formula  space group  case  method  remark  highest phonon wavenumber at q = 0 (without LO–TO splitting) [cm^-1]
Ga$_2$GeTe  I$\bar{4}$2d  +1% biaxial strain in the (001) plane  PBEsol  without LO-TO splitting  282
CrB-type YGe  -  +0.8% biaxial strain in the (001) plane  PBEsol  without LO-TO splitting  208
YFClI  R3m  -  HSE06+D3(BJ)  without LO-TO splitting  349
BaSrAg4  Immm  -  PET-OMat-S (machine-learned potential)  without LO-TO splitting  131